formula, case, functional, remark, cut-off frequency below which phonon modes account for 50% of the lattice heat conduction [THz], phonon mean free path (MFP) at which cumulative κ reaches 50% of the total [nm]
3C-CSi, "bismuth substituting for silicon, charge +1, no free-carrier scattering, 1e20 defects/cm³, 300 K, relaxation-time approximation", r2SCAN + T-matrix and Boltzmann transport, this method missed its lab check on dopants that give free carriers; the defect's scattering is probably a little low, 6.9, 75